Crystal & Case & Method & Remark & NQCC C_Q for Ga-71 [MHz] \\
\hline
low-density amorphous structure of InGaZnO$_{4}$ at 5.53 grams per cubic centimetre & Ga atom (bonded to 4 O; 2.54 Å from the defect) at interstitial H (charge -1; as H on metal; nearest metals Ga at 1.5 Å, Ga at 2.5 Å, Ga at 2.6 Å, Zn at 3.2 Å and Ga at 3.4 Å) & HSE06 on r²SCAN geometries & such values missed their lab check; a learned potential made the glass; usually not the lowest form at this charge; includes a lasting rearrangement of the glass; the sign means little, as η is near 1 & -20.4 \\